Simulation summary

Crystal, Space group, Case, Method, Result
wurtzite AlN, P63mc, "B on Al's site next to Ga on Al's site, charge +1, C1 symmetry", PBEsol at r2SCAN's lattice, average B–N bond length over 3 bonds to the defect B 1.527 Å
cubic BN, -, "B_{N}, charge state +4, C_3v symmetry", r2SCAN meta-GGA, average B–N bond length over 3 bonds to the defect B 1.580 Å; net integrated spin magnetization 0 μ_B